mu-Nb<sub>7</sub>Co<sub>6</sub>, +1% uniaxial strain along [0001] by GGA-PBEsol => density of states within about 0.4 eV of the Fermi level 1.085 states/eV per atom, energy relative to the unstrained cell 1.229 meV/atom, uniaxial stress, positive in tension 2.861 GPa
ordered Ta<sub>0.375</sub>Nb<sub>0.625</sub>N in No. 156, -1.6% biaxial strain in the (0001) plane by GGA-PBE => density of states within about 0.4 eV of the Fermi level 0.096 states/eV per atom
Co<sub>2</sub>Pd<sub>3</sub>Ni<sub>3</sub>Ge<sub>8</sub> in No. 6, +1.6% biaxial strain in the (100) plane, other dimensions held by GGA-PBEsol => density of states within about 0.4 eV of the Fermi level 0.416 states/eV per atom
Ag2GeO3 in Cmc21 by revTPSS (remark: doubtful) => density of states within about 0.4 eV of the Fermi level 0.063 states/eV per atom
Nb<sub>7</sub>CrN<sub>8</sub> in No. 164 by GGA-PBE => density of states within about 0.4 eV of the Fermi level 0.392 states/eV per atom
L12 Pt<sub>3</sub>Ni in No. 221, +0.5% biaxial strain in the (001) plane by GGA-PBE => density of states within about 0.4 eV of the Fermi level 1.467 states/eV per atom, largest spin moment on one atom 0.875 μB, energy relative to the unstrained cell 0.630 meV/atom, mean in-plane stress, positive in tension 1.332 GPa
Fe7Pt8Ni in Cmmm by GGA-PBEsol => density of states within about 0.4 eV of the Fermi level 0.876 states/eV per atom, spin polarisation near the Fermi level -32.98 %, largest spin moment on one atom 2.902 μB
ZrVSi<sub>4</sub> in No. 3 by r²SCAN => density of states within about 0.4 eV of the Fermi level 0.328 states/eV per atom
Al2B4N3P3 in Cm, -3% biaxial strain in the (001) plane, other dimensions held by PBE+D3(BJ) => density of states within about 0.4 eV of the Fermi level 0.089 states/eV per atom, energy relative to the unstrained cell 19.93 meV/atom, mean in-plane stress, positive in tension -8.427 GPa
copper(II) selenide in No. 63 by PBEsol+D3(BJ) => density of states within about 0.4 eV of the Fermi level 0.357 states/eV per atom
In<sub>2</sub>NiAg<sub>2</sub>Cu<sub>7</sub> in No. 25 by LDA => density of states within about 0.4 eV of the Fermi level 0.365 states/eV per atom
PbSi<sub>2</sub>Ge<sub>3</sub> in No. 21 by GGA-PBEsol => density of states within about 0.4 eV of the Fermi level 0.091 states/eV per atom
In6NP3Sb2 in P3m1, -2.4% uniaxial strain along [1-100], other dimensions held by rSCAN (remark: doubtful: the k-mesh, or the interpolation on it, may be too coarse) => density of states within about 0.4 eV of the Fermi level 0.073 states/eV per atom
ordered Ti<sub>0.5</sub>Zr<sub>0.5</sub>Se<sub>2</sub> in No. 164 by rev-vdW-DF2 => density of states within about 0.4 eV of the Fermi level 0.270 states/eV per atom
MgMn4O8 in R-3m, spins ferromagnetic by GGA-PBE => density of states within about 0.4 eV of the Fermi level 0.367 states/eV per atom, spin polarisation near the Fermi level -96.16 %, largest spin moment on one atom 2.433 μB
Fe<sub>5</sub>B<sub>2</sub>Si in No. 140 by LAK => density of states within about 0.4 eV of the Fermi level 0.447 states/eV per atom, spin polarisation near the Fermi level -41.16 %, largest spin moment on one atom 2.654 μB
LiAlVP3 in Ama2 by GGA-PBEsol => density of states within about 0.4 eV of the Fermi level 0.396 states/eV per atom
ScNi<sub>6</sub>AsP<sub>3</sub> in No. 174, on the lattice of ScRh6AsP3 by GGA-PBE => density of states within about 0.4 eV of the Fermi level 0.708 states/eV per atom
CuGaCr<sub>4</sub>S<sub>8</sub> in No. 216, -1% uniaxial strain along [111] by GGA-PBE (remark: doubtful) => density of states within about 0.4 eV of the Fermi level 0.114 states/eV per atom, spin polarisation near the Fermi level 40.30 %, uniaxial stress, positive in tension -1.239 GPa
AuCuSn2 in P3m1, -2% uniaxial strain along [0001] by LDA => density of states within about 0.4 eV of the Fermi level 0.320 states/eV per atom, uniaxial stress, positive in tension -3.586 GPa
Ru5Rh in P-3m1 by GGA-PBE => density of states within about 0.4 eV of the Fermi level 0.941 states/eV per atom
Sn2Si4C3Ge3 in P3m1, +1.6% uniaxial strain along [1-100] by r²SCAN => density of states within about 0.4 eV of the Fermi level 0.154 states/eV per atom
WNbS3Se in Pm by PBE+D3(BJ) (remark: doubtful) => density of states within about 0.4 eV of the Fermi level 0.441 states/eV per atom
Mg<sub>10</sub>TlIn in No. 5, -3.6% biaxial strain in the (001) plane, other dimensions held by revTPSS => density of states within about 0.4 eV of the Fermi level 0.373 states/eV per atom
Zr<sub>6</sub>Co<sub>7</sub>Al<sub>16</sub> in No. 225, +1% uniaxial strain along [001] by GGA-PBEsol => density of states within about 0.4 eV of the Fermi level 0.691 states/eV per atom, energy relative to the unstrained cell -1.074 meV/atom, uniaxial stress, positive in tension 0.252 GPa
CoPtSi<sub>4</sub> in No. 141 by PW91 => density of states within about 0.4 eV of the Fermi level 0.208 states/eV per atom
TiIrO<sub>4</sub> in No. 14, -1.5% uniaxial strain along [001] by LDA => density of states within about 0.4 eV of the Fermi level 0.379 states/eV per atom
Cd<sub>3</sub>Sn<sub>5</sub>O<sub>8</sub> in No. 42 by vdW-DF-C09 => density of states within about 0.4 eV of the Fermi level 0.136 states/eV per atom
NaSb3O9 in P6/mmm by GGA-PBE => density of states within about 0.4 eV of the Fermi level 0.509 states/eV per atom
SbB2N3 in Cmcm, on the lattice of AlB2N3 by rev-vdW-DF2 => density of states within about 0.4 eV of the Fermi level 0.160 states/eV per atom
FeNiSSe in No. 25 by rev-vdW-DF2 => density of states within about 0.4 eV of the Fermi level 0.739 states/eV per atom, largest spin moment on one atom 1.931 μB
Ta<sub>9</sub>Co<sub>2</sub>S<sub>6</sub> in No. 189, -0.75% biaxial strain in the (0001) plane by GGA-PBE => density of states within about 0.4 eV of the Fermi level 0.524 states/eV per atom, energy relative to the unstrained cell 1.336 meV/atom, mean in-plane stress, positive in tension -1.439 GPa